Computed values

* Bi$_4$Ca$_{12}$N$_3$P (space group Im-3m, No. 229): r²SCAN+rVV10 nearest neighbours (Ca–N) 2.33 Å, nearest neighbours (Ca–P) 2.66 Å, nearest neighbours (Ca–Bi) 3.53 Å